r2SCAN+rVV10 gives Cu$_2$SnBr$_6$ (P2$_1$/c, no. 14) an energy of formation of -0.55 eV/atom.
G0W0 from r2SCAN, with the vacuum from r2SCAN gives the (110) surface of BaSi6N8 (Imm2) an electron affinity by G0W0 at the most stable face of 0.08 eV and an ionisation energy by G0W0 at the most stable face of 5.31 eV.
r2SCAN meta-GGA predicts that Sr2TiPt7P3 (I-4m2) has an energy of formation of -1.01 eV/atom.
r2SCAN meta-GGA gives LiHf$_2$Al$_5$ (Pbam, no. 55) a volume of 16.7 Å³/atom.